When As$_{26}$Ga$_{27}$N (#216) is calculated with r2SCAN, the Ga–N nearest-neighbor distance is 2.08 Å and the Ga–As nearest-neighbor distance is 2.43 Å.

When AuCsH$_3$N (#15) is calculated with r2SCAN shifted to the HSE06 gap, the calculated onset–gap separation (E$_{onset}$ − E$_{gap}$) is 0.40 eV, the threshold energy for direct absorption of 10 per micrometer is 1.89 eV, the direct absorption coefficient at 589 nm is 17 per μm and the ideal solar cell efficiency for a 0.5 μm thick absorber with direct absorption only is 23.8 %.

When CaGe2F6 (C2/c) is calculated with r2SCAN, the Ge 4s orbital occupancy per atom is 1.6, the band center ε_4s − E$_{VBM}$ of occupied Ge states is -3.72 eV, the Ge 4p orbital occupancy per atom is 1.0, the band center ε_4p − E$_{VBM}$ of occupied Ge states is -3.21 eV, the F 2p orbital occupancy per atom is 5.6 and the band center ε_2p − E$_{VBM}$ of occupied F states is -4.04 eV.

We ran r2SCAN on La$_2$PdPt$_3$Sb$_4$ (#115) and found that its Re ε$_r$ at 633 nm wavelength is 4.3 and its dielectric loss factor ε″ at 633 nm wavelength is 18.

When the 99Ru Mössbauer spectrum of GeRuV$_2$ (#40) is calculated with r2SCAN, the isomer shift (IS) at the Ru site relative to Ru metal is -0.24 mm/s, the quadrupolar coupling constant at the Ru nucleus is 0.45 mm/s, the principal EFG component V$_{zz}$ at the Ru site is 5.76 ×10²¹ V/m² and the Ru-site field-gradient asymmetry parameter is 0.23.

When Bi$_2$Na$_3$NpS$_6$ (#12) is calculated with r2SCAN, the mean Bader charge on sodium atoms is 0.87 e, the mean Bader charge on bismuth atoms is 1.37 e, the mean Bader charge on neptunium atoms is 1.89 e and the mean Bader charge on sulfur atoms is -1.20 e.

When Ir$_2$Pt$_4$Rh$_3$ (#12) is calculated with r2SCAN, the Re ε$_r$ at 633 nm wavelength is -29 and the dielectric loss factor ε″ at 633 nm wavelength is 31.

We ran r2SCAN on AlCuZr$_2$ (#123) and found that its mean Bader basin volume V$_{Bader}$ of Zr is 16.7 Å³, its mean Bader basin volume V$_{Bader}$ of Cu is 18.3 Å³ and its mean Bader basin volume V$_{Bader}$ of Al is 20.6 Å³.

When B$_2$LiO$_6$Sb (#14) is calculated with r2SCAN, the atomic volume is 10 Å3/atom.

We ran r2SCAN on Al$_3$Pd$_3$PtSi (#146) and found that its lightness (L*) is 76, its CIELAB red-green coordinate a* is -2, its yellowness (b*) is 0.00 and its C* is 2.

When LiN$_2$PtSr$_2$ (#47) is calculated with r2SCAN, the R at λ = 450 nm is 28 %, the R at λ = 550 nm is 28 %, the R at λ = 633 nm is 38 % and the R at λ = 650 nm is 39 %.

We ran r2SCAN + spin-orbit coupling on C$_9$H$_{13}$NO$_3$S$_2$ (#31) and found that its spin splitting ΔE$_{VB}$ is 0.00 meV and its magnitude of the conduction-band spin splitting is 0.00 meV.